{"formula": "4H-SiC", "sg": "P63mc", "case": "Sc on Si's site next to vanadium (V, which isn't a vacancy) on Si's site, on the quasi-cubic site of Si and the quasi-cubic site of Si, net spin 0 μB at charge 0 and 1 μB at charge -1, in a metastable form at charge 0", "xc": "HISS + one-dimensional multiphonon theory with HSE06 coupling", "remark": "other routes probably dominate; such values missed their lab check badly, and real capture can be far faster", "electron capture cross section by direct multiphonon emission at room temperature for the defect in charge state 0 [cm²]": 9.6e-24, "σp (direct multiphonon, 300 K, q = -1) [cm²]": 6.3e-20}
{"formula": "diamond-cubic germanium", "sg": "Fd-3m", "case": "Sn–H complex (Sn_Ge–H_i), at the measured lattice, charge 0, spin 1/2, about C3v symmetry, nucleus: Ge with 3 Ge at 2.43 to 2.45 Å and 1 Sn at 2.60 Å, 2.6 Å from the atom with the most spin, mean of 3 alike", "xc": "DD-PBE0 on HSE06 geometries", "remark": "this charge is never the stable one; sensitive to the k-mesh", "Voronoi spin population of the atom [electrons]": 0.033}
{"formula": "gallium zinc oxide (amorphous, 5 Ga per 1 Zn)", "case": "Ga atom (bonded to 4 O; 3.65 Å from the defect) at an O vacancy (charge 0; the missing O was bonded to 2 Ga and 1 Zn; nearest metals Zn at 1.6 Å, Ga at 1.7 Å, Ga at 1.7 Å, Ga at 3.2 Å and Ga at 3.7 Å)", "xc": "r2SCAN meta-GGA", "remark": "not checked against measurements; a learned potential made the glass; with the core hole its sign may differ", "initial-state Ga 1s core-level binding energy shift relative to the Ga average in the defect-free film [eV]": 0.51, "initial-state contribution to the Ga 1s binding energy shift, referenced to the same atom with no defect present [eV]": 0.00}
{"formula": "hydroxylated wurtzite ZnO(0001), with 5.6 bridging OH per nm²", "case": "C atom (bonded to O and 2 C) of intact adsorbed acetylacetone (enol), coverage 0.92 per nm²", "xc": "HSE06 ΔSCF on r²SCAN+rVV10 geometries", "remark": "not checked against measurements; the slab has an unscreened polarization field; at best metastable, as a reacted form is lower; a bond of the surface opens; less sure, as electrons probably drifted into a level that the hole pulls down", "C 1s CLS (ref. C in gas-phase acacH, bonded to O and 2 C, heavy-neighbour distances 1.25, 1.43 and 1.50 Å) [eV]": -2.91}